Within DFT (PBE), monoclinic Mn4GaAlB4 in C2/m, monoclinic is found to have a volume of 9.2 Å³/atom.
Within DFT (PBEsol), tetragonal MgTaNbO6 in P-42_1m, tetragonal (-3.6% equibiaxial strain in (001)) is found to have an energy relative to the unstrained cell of 32.20 meV/atom and a mean in-plane stress, positive in tension of -12.64 GPa.
Within PET-OMat-S (machine-learned potential), tetragonal InBN2 in P-4m2, tetragonal is found to have a shear modulus (Hill average) of 104.9 GPa, a Young's modulus (Hill average) of 267.6 GPa, an elastic constant C11 of 350.9 GPa, an elastic constant C12 of 76.82 GPa, an elastic constant C13 of 139.8 GPa and an elastic constant C33 of 387.6 GPa.
Within MACE-MPA-0 (machine-learned potential), Li2RhScO4 in P-3m1 is found to have a lowest optical phonon at the zone centre (negative if imaginary) of -111.0 cm⁻¹.
Co2AgAl2 in R-3m was studied in DFT (PBEsol), where its resistivity times mean free path, ρλ (mean over directions) equals 10.31 10⁻¹⁶ Ω m², its resistivity times mean free path, ρλ (in the basal plane) equals 8.986 10⁻¹⁶ Ω m² and its resistivity times mean free path, ρλ (along c) equals 14.60 10⁻¹⁶ Ω m².
Within RPBE, trigonal Ba2HfZrTe6 in P-3m1, trigonal is found to have a calculated band gap of 0.00 eV.
Within PET-MAD-S 1.6 (machine-learned potential), an ultrathin sheet of ordered MoS1.5Se0.5 is found to have a mean in-plane Young's modulus of the sheet of 117.8 N/m.
Within DFT (PBEsol), cubic Sc in Fm-3m, cubic is found to have an elastic constant C44 of 35.24 GPa.
Within PET-MAD-S 1.6 (machine-learned potential), trigonal In4AlGaSb6 in P3m1, trigonal (-2.4% equibiaxial strain in (0001)) is found to have a volume of 31.9 Å³/atom.
Within DFT (r2SCAN), GaSb4As5 in Cm is found to have a density of 4.762 g/cm³, a mean distance to the nearest neighbour of 2.526 Å, a lattice constant a of 15.52 Å, a lattice constant b of 3.887 Å, a lattice constant c of 11.22 Å and a β of the conventional cell of 106.3 °.
rhombohedral Cs2SiCl3I3 in R3m, rhombohedral was studied in rSCAN, where its calculated smallest direct gap equals 1.369 eV.
Within PBE+D3(BJ), trigonal TiMo2ReS8 in P3m1, trigonal (+2% equibiaxial strain in (0001)) is found to have a largest spin moment on one atom of 0.414 μB, an energy relative to the unstrained cell of 9.629 meV/atom and a mean in-plane stress, positive in tension of 4.400 GPa.
B4N3As in Pmm2 (on the lattice of B4N3P) was studied in PBE+D3(BJ), where its calculated band gap equals 0.00 eV.
CdZnGe2O6 in R3 was studied in DFT (PBEsol) (remark: without LO-TO splitting), where its top optical phonon equals 673 cm-1.
Within SevenNet-0 (machine-learned potential), tetragonal HfZrGe2O8 in I-4, tetragonal (-1.5% equibiaxial strain in (001)) is found to have an energy relative to the unstrained cell of 6.302 meV/atom and a mean in-plane stress, positive in tension of -6.410 GPa.
Within DFT (r2SCAN), monoclinic Nb3AsP2 in C2, monoclinic (-1.6% equibiaxial strain in (001)) is found to have a longest distance from P to its first shell of neighbours of 2.592 Å and a strain normal to the (001) plane of 0.691 %.